Simulation summary

We ran LAK on r²SCAN geometries on BAs (F-43m) with Sn on 6.25% of the B sites (2.3×10²¹ cm⁻³) (periodic array of neutral dopants, at the undoped r2SCAN lattice, no spin-orbit coupling) (remark: not checked against measurements; the Fermi level is uncertain) and found that its E_F − E_C is 0.432 eV.
We ran HSE06-D3(BJ)//r²SCAN+rVV10 on the reaction Fe(CH3)2* + F* + CH4(g) → Fe(CH3)3* + HF(g) at a top Fe atom (originally bonded to 5 F) on 5-coordinated surface site of FeF3 (01-12) (1.33 nm² surface cell) (remark: not checked against measurements; a state may be metastable; its electronic state is in doubt) and found that its energy change on ligand uptake is 2.12 eV.
We ran harmonic transition-state theory on rev-vdW-DF2 on the reaction MoH2(cyclo[CCHCHCHCH])(Cp)* → MoH2(Cp)* + cyclo[CCHCHCHCH]* on Mo(111) (remark: this method missed its lab check on barriers; an adsorbate's ring lies on the surface, and has nearly left its metal) and found that its log10 of the rate constant of the forward reaction in s⁻¹ at 200 °C is 7.3, its log10 of the rate constant of the forward reaction in s⁻¹ at 300 °C is 8.3 and its log10 of the rate constant of the forward reaction in s⁻¹ at 400 °C is 9.0.
When an O atom (bonded to 3 Ga; 3.15 Å from the defect) at interstitial H (charge +1; as a hydroxyl; nearest metals Ga at 2.4 Å, Ga at 2.5 Å, Ga at 2.5 Å, Zn at 3.0 Å and Ga at 3.1 Å) in gallium zinc oxide (amorphous, 5 Ga per 1 Zn) is calculated with r2SCAN meta-GGA (remark: not checked against measurements; a learned potential made the glass; without the cell's charged background, about 0.2 eV higher per unit of positive charge; with the core hole its sign may differ), the O 1s binding energy shift without final-state effects, relative to the O average in the defect-free film is 0.78 eV and the initial-state chemical shift of the O 1s XPS binding energy from the same atom's defect-free value is 0.27 eV.
When the N-N pair (interstitial N) in RuAl (space group Pm-3m) (CsCl type structure, 108-site supercell, 3.65 Å apart, sharing 1 host neighbour, each N beside 2 Al and 4 Ru) is calculated with r2SCAN meta-GGA, the V_rel(pair) − ΣV_rel(isolated defects) is 0.0 Å³, the max. displacement of a matrix atom is 0.34 angstrom, the N Bader charge is -1.69 e and the nearest N–Al separation is 1.82 angstrom.
When GaF3 + CH3OH → Ga(CH3O)F2 + HF (gas-phase protonolysis) is calculated with ωB97X-D3(BJ), the 298 K reaction entropy at 1 bar is -3.1 J/(mol K).
We ran r2SCAN meta-GGA on a defect pair of Al substituting for Si and a C monovacancy in 4H-carborundum (charge-state-specific ground-state geometry) (remark: not checked against measurements) and found that its relaxation volume at charge +1, Fermi level at the top of the valence band is 2.2 Å³, its relaxation volume in charge state +1 with the Fermi level at the conduction band minimum is 2.6 Å³, its biaxial strain coefficient of the formation energy ((001) plane, tensile strain positive) in charge state +1, Fermi energy at the valence-band maximum is -106 meV/% and its rate of change of formation energy with axial tensile strain, stress applied along [100] only, charge +1, electron chemical potential at the valence band maximum is -42 meV/%.
We ran HSE06 ΔSCF on r²SCAN+rVV10 geometries on an N atom (in C8H25HfN4; bonded to H, 2 C and Hf; donating an H bond to O) of reacted Hf(NMe2)4 (turned into C8H25HfN4 (with H from the slab, on O)) on ZnO(10-10) (wurtzite), hydroxylated, with 3.0 terminal OH/nm², 3.0 bridging OH/nm² and 3.0 H2O/nm² (θ = 0.75 nm⁻²) (remark: its lab check passed, but had no case like this; other products may be lower) and found that its binding energy E_b of the nitrogen 1s level with respect to the vacuum level of the surface without adsorbates (calibrated to one measured line) is 404.26 eV.
When a defect pair of Nb substituting for Hf and S substituting for O in monoclinic hafnium dioxide (space group No. 14) (charge 0, spin 1/2, on the O site with 3 Hf at a mean 2.08 Å, about C1 symmetry, nucleus: O with 2 Hf at 2.07 to 2.08 Å and 1 Nb at 2.09 Å, 2.09 Å from the atom with the most spin) is calculated with DD-PBE0 on HSE06 geometries (remark: the sign means little, as η is near 1), the e²qQ/h for ¹⁷O is 2.32 MHz.
We ran rev-vdW-DF2 on the Ti(CH3C(CH3)O) adsorbate on the Ti5Si3(0001) slab with a terminating layer of Si and Ti and found that its Bader charge on the adsorbate (net) is -0.05 e, its ΔWF on adsorption, 1.44 nm² per adsorbate is -0.63 eV and its top harmonic vibrational frequency of the adsorbed species is 3033 cm^-1.
We ran HSE06 on r²SCAN geometries on an O atom (bonded to 1 In, 1 Ga and 2 Zn; 3.96 Å from the defect) at an O vacancy holding one H (charge +1; as H on metal; the missing O was bonded to 1 In, 1 Ga and 1 Zn; nearest metals Ga at 1.9 Å, In at 2.1 Å, Zn at 2.2 Å, Ga at 3.5 Å and Zn at 3.6 Å) in amorphous indium gallium zinc oxide with an atomic ratio of In:Ga:Zn = 1:4:1 (remark: such values missed their lab check; a learned potential made the glass) and found that its ¹⁷O QCC (C_Q) is -2.06 MHz.
We ran rev-vdW-DF2 on an ordered monolayer of the alkyne C12H5F17 (R-C≡CH → RCC* + ½ H2, R = 1H,1H,2H,2H-perfluorodecyl) on clean Rh(111) (coverage 3.22 molecules nm⁻², 2 per surface cell) (remark: this kind of calculation missed its lab check; such tilts were far too large) and found that its average inclination of the tails to the substrate normal is 33.5 degrees.